Relaxed structures from a DFT study of an O vacancy near the interface of amorphous Al2O3 on ZnO(11-20)

They can include metastable forms and reference structures, such as a clean host or a free molecule. Learned potentials proposed many of the starting structures, and made any amorphous part.

A reaction's end (Al50H2O138Zn64, charge +2), relaxed in r2SCAN:
254
Lattice="11.2082 0 0 0 10.4233 0 0 0 24.4161" pbc="T T T"
Zn 7.539 2.711 0.254
O 3.938 7.175 0.516
O 9.66 1.758 0.58
Zn 3.819 5.177 0.628
O 7.567 10.069 0.611
Zn 9.554 10.221 0.59
O 7.555 4.615 0.703
Zn 1.863 2.634 0.793
O 1.863 4.63 0.762
O 9.464 7.292 0.838
Zn 1.989 7.925 0.774
Zn 7.633 7.949 0.835
O 1.997 9.828 0.784
Zn 3.739 0.091 0.943
O 3.78 2.096 0.859
Zn 9.307 5.265 0.94
O 6.712 2.088 2.202
Zn 6.633 5.205 2.249
Zn 6.721 0.137 2.308
Zn 10.332 2.53 2.25
O 4.724 4.657 2.293
Zn 4.82 7.805 2.254
O 4.875 9.795 2.333
O 10.38 9.775 2.34
Zn 1.026 10.404 2.328
O 1.023 1.967 2.377
Zn 4.876 2.694 2.405
O 10.403 4.524 2.37
O 1.118 7.184 2.427
O 6.673 7.2 2.358
Zn 10.476 7.819 2.426
Zn 1.029 5.234 2.469
O 3.891 1.961 3.95
O 9.456 1.957 3.923
Zn 7.601 2.623 3.855
O 7.575 4.591 3.926
O 3.902 7.202 3.907
O 7.609 9.777 3.897
Zn 3.89 10.401 3.932
Zn 9.469 10.406 3.943
Zn 2.014 2.565 3.96
O 2.017 4.543 4.003
Zn 3.862 5.227 3.954
Zn 9.449 5.161 3.986
O 9.478 7.14 3.99
Zn 2.039 7.832 4.015
Zn 7.615 7.791 3.96
O 2.017 9.801 3.968
O 6.697 1.94 5.526
Zn 10.408 2.553 5.525
Zn 6.674 5.185 5.54
Zn 4.825 7.783 5.543
O 4.837 9.761 5.538
Zn 6.7 10.386 5.503
O 1.066 1.931 5.577
Zn 4.831 2.58 5.553
O 10.416 4.527 5.59
O 4.809 4.555 5.56
Zn 1.071 5.162 5.605
O 1.086 7.138 5.609
O 6.69 7.162 5.597
Zn 10.427 7.762 5.58
O 10.392 9.741 5.574
Zn 1.042 10.38 5.554
Zn 7.642 2.562 7.119
Zn 3.805 10.378 7.073
O 3.889 1.929 7.173
O 9.49 1.899 7.172
Zn 2.016 2.553 7.162
O 2.023 4.522 7.219
O 7.622 4.529 7.158
Zn 9.501 5.125 7.212
Zn 3.887 5.153 7.181
O 3.908 7.126 7.175
O 9.499 7.105 7.207
Zn 2.037 7.737 7.208
Zn 7.641 7.733 7.195
O 1.974 9.714 7.167
O 7.637 9.718 7.171
Zn 9.508 10.351 7.209
Zn 6.492 10.404 8.522
O 4.744 9.711 8.666
O 1.107 1.887 8.804
O 6.709 1.867 8.777
Zn 4.833 2.538 8.771
Zn 10.442 2.488 8.766
O 4.839 4.503 8.809
O 10.442 4.458 8.832
Zn 1.096 5.108 8.84
Zn 6.697 5.145 8.758
Zn 4.831 7.744 8.797
Zn 10.467 7.701 8.781
O 10.443 9.684 8.842
Zn 1.103 10.333 8.796
O 1.12 7.089 8.855
O 6.726 7.143 8.877
Zn 2.105 2.514 10.344
O 7.656 4.429 10.315
O 9.511 1.742 10.392
O 3.974 1.889 10.43
Zn 7.666 2.455 10.361
Zn 3.904 5.085 10.426
O 3.935 7.035 10.398
O 9.563 7.024 10.408
Zn 2.113 7.724 10.404
O 2.034 9.693 10.405
Zn 3.913 10.31 10.383
O 2.03 4.49 10.47
Zn 9.531 5.034 10.473
Zn 7.689 7.667 10.455
H 8.044 9.42 10.539
Zn 9.596 10.201 10.506
O 5.279 9.429 11.4
Zn 10.546 2.355 11.919
O 1.225 1.782 12.003
Zn 6.811 5.042 11.984
Zn 10.523 7.577 12.016
Zn 4.903 7.672 12.019
O 6.764 1.844 12.092
Zn 4.832 2.513 12.086
O 10.556 4.319 12.06
O 4.904 4.511 12.117
Zn 1.194 10.206 12.118
Zn 1.161 5.139 12.161
O 6.823 7.02 12.221
O 1.255 7.176 12.206
H 8.159 9.3 12.164
O 10.479 9.566 12.248
Zn 6.203 0.029 12.603
O 8.062 4.154 13.127
O 8.008 9.273 13.135
O 9.326 6.506 13.196
O 2.733 9.44 13.215
O 9.338 1.532 13.405
O 3.614 1.676 13.425
Al 2.065 2.511 13.432
Al 7.804 2.479 13.434
O 2.473 4.238 13.356
O 3.784 6.809 13.406
Al 9.738 4.81 13.645
Al 4.021 5.059 13.63
Al 7.91 7.448 13.603
Al 2.305 7.769 13.564
Al 9.625 9.94 13.985
Al 3.698 0.105 14.221
O 0.639 2.871 14.364
O 0.226 5.55 14.366
O 5.438 10.194 14.404
O 11.161 0.264 14.615
Al 10.435 1.965 14.834
O 6.776 2.053 14.789
O 4.923 4.259 14.907
O 9.769 8.333 14.892
O 1.292 8.139 15.035
O 9.562 3.685 15.073
Al 11.033 7.09 15.138
Al 1.323 4.356 15.339
O 7.417 7.259 15.261
Al 6.779 0.367 15.428
O 8.533 0.051 15.467
O 2.618 0.289 15.664
O 2.773 5.573 15.712
Al 1.029 9.842 15.725
Al 6.135 3.249 15.932
O 2.478 3.03 16.003
Al 3.776 4.18 16.341
O 4.916 7.766 16.324
O 6.887 4.842 16.38
Al 6.234 6.515 16.468
Al 8.778 7.638 16.462
O 10.195 1.822 16.599
O 10.255 6.631 16.654
Al 10.047 3.58 16.785
O 4.694 2.692 16.943
O 0.382 4.42 16.881
Al 3.182 1.586 16.955
Al 3.44 6.784 16.998
O 6.314 0.029 17.059
Al 9.493 0.199 17.086
O 0.004 9.803 17.206
O 7.261 2.603 17.3
O 4.617 5.446 17.483
O 1.748 6.878 17.732
O 8.885 8.934 17.685
Al 5.025 9.127 17.689
O 7.379 6.981 17.764
O 3.92 0.079 17.879
Al 7.483 4.257 17.915
Al 0.201 5.952 17.993
O 9.21 4.377 18.139
Al 7.004 1.181 18.286
O 2.149 1.617 18.471
O 3.924 7.89 18.483
O 8.685 0.768 18.628
Al 11.112 9.056 18.849
O 2.836 4.192 18.858
Al 7.687 8.318 18.889
Al 1.347 3.099 19.124
Al 4.553 4.557 19.069
O 10.7 7.329 19.123
O 6.311 4.179 19.232
Al 2.379 7.681 19.189
O 6.184 9.237 19.176
Al 2.828 0.162 19.253
O 1.643 9.263 19.332
O 10.893 2.41 19.391
O 0.406 4.774 19.391
Al 9.996 3.97 19.763
O 6.283 1.515 19.957
Al 9.702 1.284 20.103
O 10.396 9.969 20.186
O 8.65 2.806 20.297
O 2.191 6.65 20.51
O 8.175 7.794 20.485
Al 5.718 10.315 20.527
Al 6.987 3.153 20.581
Al 2.376 4.835 20.717
Al 9.806 6.992 20.654
O 3.921 10.334 20.693
O 4.235 4.766 20.802
O 1.814 3.081 20.881
O 9.487 5.259 20.899
O 6.89 4.426 21.821
O 11.049 7.667 21.768
O 6.669 9.685 21.867
O 1.385 0.197 22.024
O 10.136 1.186 21.969
Al 10.886 9.938 21.959
Al 5.304 5.118 22.147
O 5.465 6.879 22.143
Al 7.113 7.818 22.127
Al 1.657 2.002 22.214
Al 1.608 7.114 22.17
O 1.86 5.291 22.396
Al 3.129 10.136 22.379
Al 8.672 4.967 22.513
O 2.932 8.296 22.548
O 3.302 1.601 22.744
O 8.498 6.822 22.762
O 8.78 3.311 23.084
Al 10.114 2.283 23.366
Al 4.582 7.944 23.419
O 10.172 9.242 23.447
O 0.668 2.803 23.492
O 4.634 4.191 23.52
O 6.132 1.593 23.634
O 10.297 5.331 23.591
Al 10.229 7.385 23.56
O 4.525 9.829 23.586
Al 6.369 10.18 23.635
Al 4.562 2.415 23.691
Al 0.84 5.081 23.78
O 6.397 8.262 23.822
O 0.867 6.996 23.924

A reaction's end (Al50H2O138Zn64, charge +2), relaxed in r2SCAN:
254
Lattice="11.2082 0 0 0 10.4233 0 0 0 24.4161" pbc="T T T"
Zn 7.544 2.716 0.246
O 3.949 7.176 0.515
O 9.677 1.755 0.585
Zn 3.828 5.179 0.622
O 7.578 10.07 0.604
Zn 9.566 10.22 0.589
O 7.563 4.616 0.708
Zn 1.871 2.633 0.792
O 1.873 4.63 0.763
O 9.476 7.291 0.842
Zn 1.999 7.926 0.771
Zn 7.644 7.948 0.83
O 2.006 9.828 0.792
Zn 3.749 0.092 0.931
O 3.789 2.098 0.856
Zn 9.316 5.263 0.938
O 6.718 2.095 2.2
Zn 6.637 5.214 2.246
Zn 4.826 7.813 2.25
Zn 6.727 0.145 2.292
Zn 10.341 2.536 2.251
O 4.729 4.665 2.294
O 4.881 9.803 2.33
O 10.388 9.78 2.347
Zn 1.032 10.412 2.328
O 1.032 1.974 2.382
Zn 4.881 2.701 2.401
O 10.41 4.529 2.377
O 1.126 7.19 2.429
O 6.68 7.208 2.358
Zn 10.483 7.824 2.428
Zn 1.037 5.24 2.465
Zn 7.607 2.637 3.847
O 3.897 1.974 3.95
O 9.462 1.97 3.928
O 7.58 4.605 3.926
O 3.907 7.215 3.907
O 7.617 9.787 3.882
Zn 3.892 10.415 3.921
Zn 9.475 10.418 3.945
Zn 2.02 2.579 3.962
O 2.021 4.556 4.008
Zn 3.866 5.24 3.951
Zn 9.454 5.175 3.985
O 9.483 7.154 3.997
Zn 2.043 7.843 4.015
Zn 7.62 7.802 3.959
O 2.02 9.813 3.974
O 6.701 1.957 5.522
Zn 10.415 2.575 5.525
Zn 6.674 5.211 5.53
Zn 4.825 7.801 5.543
O 4.836 9.779 5.534
Zn 1.038 10.402 5.549
Zn 6.699 10.403 5.47
O 1.072 1.952 5.584
Zn 4.833 2.598 5.552
O 10.418 4.548 5.596
O 4.811 4.573 5.564
Zn 1.073 5.18 5.604
O 1.086 7.156 5.612
O 6.692 7.186 5.603
Zn 10.428 7.785 5.584
O 10.389 9.764 5.589
Zn 7.659 2.594 7.099
O 7.634 4.556 7.145
O 7.639 9.745 7.142
Zn 3.789 10.393 7.061
O 3.889 1.944 7.17
O 9.503 1.929 7.183
Zn 2.017 2.575 7.173
O 2.018 4.545 7.227
Zn 3.88 5.177 7.178
Zn 9.509 5.164 7.214
O 3.904 7.149 7.177
O 9.499 7.144 7.219
Zn 2.031 7.751 7.214
Zn 7.637 7.76 7.207
O 1.96 9.729 7.168
Zn 9.505 10.383 7.219
Zn 6.453 0.075 8.414
O 4.747 9.732 8.647
Zn 6.676 5.119 8.731
O 1.111 1.906 8.821
O 6.72 1.936 8.767
Zn 10.456 2.534 8.769
Zn 4.819 2.561 8.774
O 4.819 4.522 8.808
O 10.444 4.501 8.84
Zn 10.454 7.737 8.8
Zn 4.831 7.765 8.801
Zn 1.127 10.353 8.8
Zn 1.107 5.139 8.853
O 1.107 7.124 8.867
O 6.718 7.133 8.873
O 10.415 9.727 8.886
H 7.713 9.655 10.045
O 7.652 4.501 10.336
O 9.538 1.811 10.42
O 3.983 1.894 10.425
Zn 2.12 2.532 10.37
Zn 7.667 2.493 10.378
Zn 3.911 5.098 10.448
O 3.938 7.054 10.4
O 9.546 7.075 10.424
Zn 2.112 7.741 10.421
H 7.02 9.585 10.401
O 2.068 9.714 10.402
Zn 3.959 10.323 10.393
O 2.032 4.509 10.478
Zn 9.558 5.04 10.498
Zn 7.636 7.256 10.538
Zn 9.939 10.355 10.628
O 5.357 9.451 11.38
O 1.255 1.793 12.027
Zn 10.585 2.407 11.985
Zn 4.889 7.713 12.029
O 6.792 1.804 12.072
Zn 4.876 2.435 12.101
O 10.565 4.359 12.076
O 4.889 4.465 12.116
Zn 6.776 4.989 12.07
Zn 10.508 7.591 12.066
Zn 1.176 5.153 12.183
O 1.261 7.185 12.213
Zn 1.295 10.224 12.158
O 6.77 6.978 12.275
O 10.589 9.572 12.252
Zn 6.486 10.272 12.622
O 8.081 4.119 13.127
O 8.081 9.272 13.132
O 9.291 6.511 13.179
O 2.806 9.412 13.199
O 9.359 1.538 13.402
O 3.635 1.66 13.428
Al 7.809 2.444 13.422
O 2.47 4.237 13.376
O 3.795 6.79 13.394
Al 2.092 2.503 13.487
Al 4.028 5.043 13.631
Al 7.923 7.551 13.587
Al 2.327 7.758 13.569
Al 9.726 4.833 13.668
Al 9.59 9.921 13.97
Al 3.763 0.087 14.211
O 0.626 2.876 14.357
O 0.232 5.567 14.373
O 5.486 10.161 14.385
O 11.162 0.257 14.609
O 6.792 2.035 14.787
Al 10.436 1.951 14.846
O 4.942 4.246 14.897
O 9.828 8.329 14.916
O 1.339 8.145 15.044
O 9.57 3.698 15.09
Al 11.083 7.099 15.176
Al 1.333 4.36 15.329
O 7.461 7.269 15.262
Al 6.813 0.336 15.415
O 8.574 0.072 15.5
O 2.644 0.283 15.638
O 2.79 5.568 15.704
Al 1.043 9.85 15.715
Al 6.156 3.236 15.928
O 2.5 3.015 15.952
Al 3.794 4.171 16.329
O 4.942 7.752 16.321
O 6.898 4.841 16.371
Al 6.281 6.526 16.445
Al 8.819 7.644 16.455
O 10.231 1.83 16.614
O 10.287 6.624 16.676
Al 10.071 3.585 16.79
Al 3.2 1.573 16.934
O 4.704 2.682 16.935
O 0.415 4.413 16.889
Al 3.467 6.774 16.998
O 6.335 0.019 17.051
Al 9.526 0.204 17.095
O 0.036 9.807 17.209
O 7.275 2.605 17.3
O 4.62 5.426 17.483
O 1.773 6.868 17.732
O 8.928 8.927 17.701
Al 5.049 9.12 17.68
O 7.407 6.975 17.764
O 3.936 0.069 17.864
Al 7.498 4.264 17.909
Al 0.229 5.944 18.005
O 9.226 4.373 18.146
Al 7.023 1.175 18.274
O 2.163 1.609 18.45
O 3.946 7.887 18.479
O 8.702 0.768 18.631
Al 11.126 9.051 18.847
O 2.846 4.175 18.857
Al 7.711 8.312 18.887
Al 1.362 3.084 19.121
Al 4.563 4.544 19.064
O 10.73 7.322 19.134
Al 2.844 0.156 19.236
O 6.326 4.177 19.229
Al 2.401 7.678 19.186
O 6.205 9.23 19.171
O 1.66 9.258 19.332
O 10.908 2.403 19.397
O 0.427 4.765 19.403
Al 10.011 3.963 19.768
O 6.299 1.51 19.948
Al 9.715 1.279 20.107
O 10.412 9.964 20.189
O 8.667 2.802 20.308
O 2.208 6.647 20.507
O 8.193 7.789 20.488
Al 5.735 10.311 20.516
Al 7.001 3.149 20.572
Al 2.381 4.826 20.707
Al 9.825 6.988 20.653
O 3.936 10.332 20.683
O 4.244 4.758 20.797
O 1.829 3.067 20.879
O 9.504 5.255 20.903
O 6.902 4.418 21.82
O 11.062 7.664 21.774
O 6.679 9.682 21.863
O 1.398 0.19 22.029
O 10.148 1.18 21.976
Al 10.9 9.931 21.961
Al 5.315 5.113 22.139
O 5.478 6.874 22.141
Al 7.127 7.813 22.123
Al 1.669 1.994 22.214
Al 1.623 7.108 22.165
O 1.866 5.285 22.389
Al 3.144 10.131 22.367
Al 8.681 4.964 22.511
O 2.946 8.292 22.545
O 3.315 1.595 22.742
O 8.506 6.816 22.768
O 8.794 3.311 23.094
Al 10.127 2.279 23.37
Al 4.595 7.941 23.415
O 0.681 2.798 23.494
O 4.645 4.191 23.518
O 10.185 9.237 23.452
O 6.142 1.592 23.634
O 10.309 5.33 23.595
Al 10.242 7.38 23.562
O 4.536 9.826 23.582
Al 6.38 10.179 23.627
Al 4.571 2.415 23.687
Al 0.853 5.079 23.778
O 6.407 8.261 23.819
O 0.883 6.992 23.924

A reaction's end (Al50H2O138Zn64, charge +2), relaxed in r2SCAN:
254
Lattice="11.2082 0 0 0 10.4233 0 0 0 24.4161" pbc="T T T"
Zn 7.537 2.695 0.253
O 3.941 7.159 0.524
O 9.649 1.737 0.596
Zn 3.821 5.158 0.634
O 7.564 10.05 0.611
Zn 9.552 10.202 0.6
O 7.553 4.596 0.721
Zn 1.854 2.614 0.798
O 1.862 4.62 0.773
Zn 1.995 7.915 0.782
Zn 7.631 7.932 0.835
O 2.002 9.814 0.812
Zn 3.747 0.073 0.946
O 3.775 2.079 0.865
Zn 9.305 5.247 0.946
O 9.464 7.28 0.853
O 6.707 2.076 2.217
Zn 6.723 0.127 2.303
Zn 10.33 2.518 2.256
O 4.722 4.644 2.306
Zn 6.629 5.194 2.258
Zn 4.82 7.797 2.254
Zn 1.03 10.399 2.348
O 1.022 1.961 2.397
Zn 4.87 2.679 2.409
O 10.401 4.512 2.384
O 1.12 7.171 2.437
O 6.673 7.19 2.366
Zn 10.478 7.809 2.434
O 4.875 9.787 2.355
O 10.385 9.765 2.353
Zn 1.028 5.22 2.479
O 9.457 1.952 3.938
Zn 7.601 2.618 3.86
O 7.574 4.587 3.939
O 3.904 7.198 3.914
O 7.615 9.773 3.898
O 3.893 1.957 3.97
Zn 2.016 2.562 3.972
O 2.017 4.54 4.019
Zn 3.862 5.221 3.961
Zn 9.448 5.157 3.993
O 9.479 7.137 4.004
Zn 2.04 7.828 4.018
Zn 7.618 7.787 3.962
O 2.026 9.796 3.991
Zn 3.897 10.398 3.953
Zn 9.478 10.401 3.954
O 6.696 1.948 5.54
Zn 10.415 2.554 5.533
Zn 6.67 5.187 5.545
Zn 4.832 7.79 5.534
Zn 6.702 10.397 5.491
O 1.074 1.934 5.597
Zn 4.828 2.579 5.571
O 10.417 4.529 5.602
O 4.805 4.556 5.577
Zn 1.071 5.166 5.613
O 1.09 7.144 5.621
O 6.69 7.163 5.607
Zn 10.428 7.766 5.586
O 10.417 9.745 5.585
O 4.839 9.767 5.579
Zn 1.069 10.384 5.58
Zn 7.647 2.584 7.123
O 7.653 9.719 7.135
Zn 3.855 10.377 7.141
O 3.9 1.929 7.211
O 9.49 1.909 7.182
Zn 2.023 2.557 7.179
O 2.023 4.529 7.231
O 7.618 4.548 7.172
Zn 9.501 5.132 7.221
Zn 3.88 5.164 7.187
O 3.904 7.145 7.174
O 9.502 7.113 7.218
Zn 7.645 7.735 7.201
Zn 2.031 7.76 7.212
O 2.01 9.738 7.212
Zn 9.519 10.361 7.206
Zn 6.609 0.012 8.533
O 1.099 1.908 8.821
O 6.715 1.903 8.793
Zn 10.423 2.494 8.789
Zn 4.851 2.585 8.785
O 4.834 4.546 8.826
O 10.432 4.468 8.846
Zn 1.08 5.128 8.837
Zn 6.703 5.171 8.775
Zn 4.837 7.726 8.768
Zn 10.469 7.726 8.786
O 4.838 9.733 8.783
Zn 1.055 10.355 8.803
O 1.12 7.109 8.857
O 6.734 7.168 8.903
O 10.41 9.702 8.862
Zn 3.787 0.023 10.328
O 7.652 4.458 10.331
H 7.872 9.505 10.267
O 9.484 1.741 10.404
Zn 7.657 2.486 10.398
Zn 2.082 2.588 10.351
O 3.943 7.08 10.406
O 9.582 7.053 10.422
Zn 2.093 7.725 10.418
O 2.018 9.696 10.395
O 3.966 1.959 10.45
O 2.015 4.552 10.476
Zn 3.9 5.1 10.456
Zn 9.527 5.057 10.488
Zn 7.755 7.726 10.467
Zn 9.507 10.187 10.541
H 5.742 9.353 10.646
O 5.238 9.504 11.46
Zn 10.527 2.358 11.92
O 1.213 1.792 11.981
Zn 6.806 5.066 12.004
Zn 4.895 7.58 12.039
O 6.763 1.818 12.116
Zn 4.861 2.515 12.143
O 10.535 4.325 12.069
O 4.903 4.535 12.131
Zn 10.498 7.611 12.067
Zn 1.194 10.219 12.121
Zn 1.134 5.159 12.201
O 6.789 7.061 12.204
O 1.255 7.206 12.229
O 10.508 9.601 12.19
Zn 6.521 10.34 12.666
O 8.04 4.145 13.124
O 9.268 6.511 13.188
O 8.055 9.282 13.151
O 2.793 9.452 13.168
O 2.479 4.215 13.297
O 9.336 1.526 13.417
O 3.606 1.674 13.422
Al 2.058 2.507 13.404
O 3.795 6.802 13.433
Al 7.802 2.475 13.462
Al 9.7 4.825 13.648
Al 7.902 7.558 13.56
Al 2.344 7.799 13.554
Al 3.995 5.038 13.672
Al 9.605 9.962 13.895
Al 3.725 0.114 14.223
O 0.244 5.532 14.343
O 0.656 2.861 14.373
O 5.461 10.172 14.377
O 11.17 0.273 14.589
O 6.828 2.019 14.842
Al 10.444 1.964 14.841
O 9.962 8.358 14.799
O 4.907 4.163 14.883
O 9.549 3.677 15.058
Al 11.173 7.073 15.131
O 1.399 8.149 15.057
O 7.531 7.363 15.303
Al 6.795 0.316 15.438
Al 1.297 4.313 15.382
O 8.553 10.385 15.505
O 2.618 0.282 15.659
O 2.787 5.53 15.65
Al 1.014 9.848 15.719
Al 6.182 3.243 15.97
O 2.449 3.015 16.078
Al 3.793 4.124 16.326
O 6.874 4.889 16.256
O 4.977 7.738 16.323
Al 8.994 7.831 16.257
Al 6.332 6.569 16.418
O 10.156 1.811 16.593
O 10.317 6.695 16.617
Al 9.934 3.567 16.803
O 4.711 2.634 16.933
O 0.299 4.402 16.871
Al 3.185 1.558 16.978
Al 3.454 6.729 16.981
O 6.312 0.093 17.083
Al 9.459 0.193 17.103
O 11.144 9.753 17.198
O 7.314 2.774 17.354
O 4.542 5.36 17.491
O 1.741 6.8 17.709
O 8.738 8.828 17.667
Al 5.021 9.11 17.694
O 3.908 0.046 17.88
Al 7.426 4.619 17.936
Al 0.166 5.915 17.99
O 7.216 6.63 17.988
O 9.189 4.467 18.158
Al 7.025 1.298 18.253
O 3.892 7.859 18.428
O 2.139 1.575 18.496
O 8.673 0.752 18.621
O 2.801 4.141 18.921
Al 7.619 8.123 18.883
Al 11.121 9.034 18.869
Al 1.323 3.059 19.147
Al 4.513 4.53 19.095
O 10.689 7.312 19.119
O 6.271 4.197 19.246
Al 2.361 7.624 19.157
O 6.16 9.123 19.16
Al 2.83 0.123 19.262
O 1.645 9.22 19.312
O 10.86 2.395 19.357
O 0.391 4.753 19.4
Al 9.972 3.962 19.755
O 6.284 1.497 19.929
Al 9.689 1.272 20.103
O 10.394 9.957 20.183
O 8.645 2.789 20.309
Al 6.977 3.156 20.545
O 2.182 6.627 20.505
O 8.172 7.746 20.5
Al 5.745 10.274 20.479
Al 2.344 4.799 20.727
Al 9.811 6.969 20.659
O 3.94 10.298 20.683
O 4.204 4.738 20.834
O 1.751 3.049 20.914
O 9.488 5.241 20.917
O 6.89 4.398 21.827
O 11.048 7.662 21.769
O 6.667 9.661 21.853
O 1.393 0.153 22.02
O 10.144 1.168 21.973
Al 10.885 9.913 21.96
Al 7.114 7.791 22.129
Al 1.647 1.956 22.234
Al 5.302 5.09 22.152
O 5.468 6.85 22.153
Al 1.611 7.103 22.163
O 1.843 5.282 22.405
Al 3.147 10.11 22.367
Al 8.666 4.945 22.519
O 2.942 8.272 22.548
O 3.305 1.571 22.741
O 8.495 6.8 22.786
O 8.792 3.298 23.108
Al 10.117 2.255 23.381
Al 4.587 7.92 23.421
O 0.672 2.733 23.529
O 4.638 4.169 23.535
O 10.165 9.226 23.453
O 6.131 1.572 23.647
O 10.303 5.322 23.61
Al 10.221 7.371 23.57
O 4.527 9.807 23.593
Al 6.371 10.162 23.624
Al 4.559 2.392 23.694
Al 0.844 5.105 23.803
O 6.399 8.246 23.82
O 0.868 7.001 23.929
